First-principles data

| crystal | symmetry | functional | result |
|---|---|---|---|
| Pb$_2$ScInS$_5$ | Cmc2$_1$, no. 36 | DFT-r2SCAN | mean Bader effective charge Q$_B$ of Pb 1.12 e; mean Bader effective charge Q$_B$ of Sc 1.88 e; mean Bader effective charge Q$_B$ of In 1.31 e; mean Bader effective charge Q$_B$ of S -1.09 e |
| Cu$_3$O$_2$(BO$_3$) | P2$_1$/c, no. 14 | DFT-r2SCAN | atomic volume 10.0 A^3/atom |